First-principles data

* monoclinic HfO2, sulfur substitutional on oxygen paired with a strontium substitutional on hafnium (S_{O}–Sr_{Hf}), in its lowest form at each charge: DD-r2SCAN (remark: not checked against measurements) P_min (q = -2, E_F at VBM), lowest principal value of the elastic dipole tensor P_ij (P > 0 for expansion) 10.6 eV, elastic dipole tensor, middle principal component, q = -2, E_F at VBM, positive if the defect expands the lattice 30.4 eV, largest principal value of the elastic dipole tensor in charge state -2 with the Fermi level at the VBM (positive for lattice expansion) 41.9 eV